r2SCAN meta-GGA gives Cd2GeSiSb4 [#82] a lowest optical phonon at the zone centre (negative if imaginary) of 37.64 cm⁻¹, a mean lattice thermal conductivity at 300 K of 5.910 W/(m K), a lattice thermal conductivity across the c axis at 300 K of 6.087 W/(m K), a lattice thermal conductivity along the c axis at 300 K of 5.556 W/(m K) and a mean lattice thermal conductivity at 300 K with a single isotope of each element of 5.990 W/(m K).

HSE06 hybrid DFT predicts that Ta2Hf2Ru intermetallic [#139] has a calculated band gap of 0.00 eV.

WC predicts that Mg4IrCu3 [P4/mmm] has a density of states within about 0.2 eV of the Fermi level of 0.396 states/eV per atom.

SevenNet-l3i5 (machine-learned potential) gives TiTaCu [P4/nmm] (at 6 GPa) a lowest optical phonon at the zone centre (negative if imaginary) of 85.28 cm⁻¹.

SevenNet-0 (machine-learned potential) gives SrBa3S4 (strontium barium sulfide) [#166] a shear modulus (Hill average) of 22.64 GPa, a Young's modulus (Hill average) of 57.53 GPa, an elastic constant C11 of 67.48 GPa, an elastic constant C12 of 25.34 GPa, an elastic constant C13 of 30.35 GPa and an elastic constant C33 of 70.03 GPa.

r2SCAN meta-GGA gives TaTiRu10 [Imm2] an energy of formation of -0.11 eV per atom.

TASK predicts that BaPbO3 [Imma] has a calculated band gap of 0.52 eV.

r2SCAN meta-GGA predicts that Ru2Rh2Co [Immm] has a calculated band gap of 0.00 eV.

HSE06 hybrid DFT predicts that Pb3MgSe2Te2 [#160] has a calculated smallest direct gap of 1.027 eV.

DFT (PBEsol) gives MnFeAl intermetallic [#42] (remark: doubtful: the cell and its end members may not have kept one structure) an energy of mixing from Mn2Al and Fe2Al in the I4/mmm structure of 24.05 meV/atom.

SevenNet-l3i5 (machine-learned potential) predicts that SrPdGa intermetallic [#187] has an elastic constant C44 of 16.76 GPa, a Poisson's ratio (Hill average) of 0.392, a longitudinal speed of sound in a polycrystal of 3.507 km/s, a transverse speed of sound in a polycrystal of 1.476 km/s and an elastic Debye temperature of 169.1 K.

r2SCAN meta-GGA predicts that Mg2Pt intermetallic [#140] (at the lattice parameters of Mg2Ni) has a density of states within about 0.2 eV of the Fermi level of 0.225 states/eV per atom, a Drude plasma energy (mean over directions) of 4.203 eV, a Drude plasma energy (in the basal plane) of 4.480 eV, a Drude plasma energy (along c) of 3.585 eV, a resistivity times mean free path, ρλ (mean over directions) of 21.09 10⁻¹⁶ Ω m² and a resistivity times mean free path, ρλ (in the basal plane) of 18.74 10⁻¹⁶ Ω m².

r2SCAN meta-GGA predicts that Ba2IrH5 (barium iridium hydride) [#107] has a lowest optical phonon at the zone centre (negative if imaginary) of 88.23 cm⁻¹.

DFT (PBEsol) gives WRu3N4 (tungsten ruthenium nitride) [#25] an energy of formation of 0.22 eV per atom.

vdW-DF2 predicts that Ruddlesden-Popper Rb3Cd2Cl7 has a lowest optical phonon at the zone centre (negative if imaginary) of 26.39 cm⁻¹.

DFT-LDA gives Ta5W [P2/m] a calculated band gap of 0.00 eV.

r2SCAN meta-GGA gives Ca3AsBrCl2 [P4/mmm] (on the lattice of Ca3SbBrCl2) a mean distance to the nearest neighbour of 2.973 Å and a mean distance from the As site to its 6 nearest neighbours of 3.001 Å.

r2SCAN meta-GGA predicts that Hf2VMo2 [R-3m] (+2.4% uniaxial strain along [11-20]) has a density of states within about 0.2 eV of the Fermi level of 1.026 states/eV per atom, an energy relative to the unstrained cell of 3.412 meV/atom and a uniaxial stress, positive in tension of 2.752 GPa.

TASK gives Ba2AuAs [R-3m] (on the lattice of Ba2AuP) a calculated band gap of 1.31 eV.

rVV10 predicts that NbPtS3Se [#6] has a density of states within about 0.4 eV of the Fermi level of 0.427 states/eV per atom.

HSE12s predicts that Cd3Au3Ag2 intermetallic [#12] has a density of states within about 0.4 eV of the Fermi level of 0.238 states/eV per atom and an energy of mixing from Au3Ag and Cd3Ag in the Cmmm structure of -126.6 meV/atom.

DFT (PBEsol) gives In4GaN5 (indium gallium nitride) [#82] (remark: without LO-TO splitting) a top optical phonon of 599 cm⁻¹.

r²SCAN+D3(BJ) predicts that ZnIn2TiO6 (zinc indium titanium oxide) [#146] has a static permittivity of 19.4.

PET-OMAD-S (machine-learned potential) gives Sn3Si11 (tin silicide) [#160] a bulk modulus of 72 GPa.

r2SCAN meta-GGA gives Sr2Y2AgAuSe6 [Amm2] an energy of formation of -1.73 eV per atom.

r2SCAN meta-GGA gives Pb4ZnS3Se2 [#107] a mean electron mass of 0.24 electron masses.

DFT (PBEsol) predicts that ScNbO4 (scandium niobium oxide) [#12] has a shear modulus (Hill average) of 51.72 GPa, a Young's modulus (Hill average) of 140.4 GPa, a Poisson's ratio (Hill average) of 0.357, a longitudinal speed of sound in a polycrystal of 7.524 km/s and a transverse speed of sound in a polycrystal of 3.544 km/s.

M06-SX gives AuAlO2 (gold aluminum oxide) [#33] a calculated band gap of 2.50 eV.

DFT (PBEsol) gives Hf3NbC2N2 [#187] (at the lattice parameters of Hf3ZrC2N2) a resistivity at 300 K of 31.3 μΩ cm.

DFT-LDA gives MgAg2In intermetallic [#225] a calculated band gap of 0.00 eV.

PET-MAD-S 1.6 (machine-learned potential) predicts that SrZrF6 (strontium zirconium fluoride) [#225] has a bulk modulus of 52 GPa.

HSE06 hybrid DFT predicts that Al2S3 (aluminum sulfide) [#148] has a calculated band gap of 3.20 eV. As measured, Al2S3 (wurtzite) has a band gap of 4.1 eV (298 K).